Computed values

optB86b-vdW run on GeO₂ in P2₁/c, No. 14 (remark: doubtful) finished: harmonic mean of the directional hole effective masses = 7.049 m0
LDA run on MoSnS4 in Pmmn finished: heat of formation = -0.65 eV atom⁻¹
HSE06 run on RhPt₃ in Pm-3m, No. 221 finished: cell volume per atom = 14.7 A^3/atom
PET-OMAD-S (machine-learned potential) run on NiSbSn in R-3m, No. 166, (0001) in-plane biaxial strain of -1% finished: strain energy per atom = 0.848 meV atom⁻¹, half-trace of the in-plane stress tensor (compression negative) = -0.691 GPa